Calculated properties

Calculations on tetragonal LaYAu4 in P4/mmm, No. 123 with hybrid DFT (HSE06) yield a theoretical band gap of 0.00 eV.
With DFT (r2SCAN), we obtain for orthorhombic Ta5NbMo6(001) in Immm, No. 71 (6.8 Å thick layer) a theoretical band gap of 0.00 eV.
Calculations on tetragonal Ti2Pt(100) in I4/mmm, No. 139 (9.4 Å thick layer) with r²SCAN+SOC yield a theoretical band gap of 0.00 eV.
With DFT (LDA), we obtain for monoclinic SiSTe in P2_1/c, No. 14 a theoretical band gap of 1.55 eV.